First-principles data

r2SCAN+D4 run on (0001)-oriented GaGeSe surface (R-3m) finished: surface energy γ = 0.12 J m⁻²